DFT results

Calculations on CsLi2Cl2I (P21/m) with PBEsol yield a mean electron mass of 0.39 electron masses.